HSE06 ΔSCF on r2SCAN+rVV10 geometries gives a surface Mg atom (bonded to 4 O, and to F of the adsorbate; 0.1 Å below the adsorbate-free surface's top heavy atom; one of 2 alike) beside the adsorbed product of the step WF6 → WF5* + F* on pristine MgO (100) facet (adsorbed at an areal density of 0.71/nm²) (remark: its lab check passed, but had no case like this; its calibration, in a metal, may not carry over; the product may have lower forms) an E_B(Mg 2p3/2) (adsorbate-free surface E_vac = 0, calibrated to one experimental line) of 54.37 eV.